Simulation summary

## tetragonal GaV₂S₄ (I4₁/amd), +2% strain applied along the [110] axis
PBEsol results
DOS within ~0.4 eV of EF: 0.633 states/eV per atom
largest atomic spin magnetic moment: 1.811 Bohr magnetons
strain energy Es: 1.847 meV atom⁻¹
stress along the uniaxial loading direction (positive for tension): 1.552 GPa

## orthorhombic In₄AgNi₇ (Imm2), pressurized to 7.5 GPa
PBEsol results
DOS within ~0.4 eV of EF: 0.652 states/eV per atom

## orthorhombic WAs (Cmcm), biaxially strained by +3% in the (001) plane
TM results
DOS within ~0.4 eV of EF: 0.574 states/eV per atom

## V5W3Pd4 (I4mm), I4mm order with 67% unlike pairs
PBEsol results
DOS within ~0.4 eV of EF: 0.811 states/eV per atom
energy relative to the I4mm ordering with 50% unlike pairs: -37.77 meV atom⁻¹